## Pb4SSe2Te in R3m, (11-20) surface, 4.3 Å film
r2SCAN meta-GGA results
surface energy per unit area: 0.21 J m⁻²

## enargite-type copper thiophosphate, iodine on the sulfur site (I_S) (site 2 of 3), 6.25% I
GGA-PBEsol results
remark: doubtful: the moment doesn't fit the electron count, so bands are partly filled on this k-mesh
M_tot per cell: 0.711 Bohr magnetons
largest single-site spin moment (m_max): 0.121 Bohr magnetons